DFT results

A surface N atom (bonded to N and 2 Si; 4.0 Å below the adsorbate-free surface's top heavy atom) beside reacted XeF2 (split into Xe (with no bond to the surface) and 2 × F (on Si)) on amorphous Si₃N₄ slab terminated by NH₂ (4.3 nm⁻²) and NH (4.3 nm⁻²) (coverage 0.86 per nm²) was studied in r2SCAN on r2SCAN+rVV10 geometries (remark: one small patch, and a learned potential made the glass; the surface is metastable, as it has a lower form; other products may be lower), where its ground-state Bader charge of N equals -1.53 e and its Bader atomic charge q(N) in the core-hole final state, hole charge counted equals -1.24 e.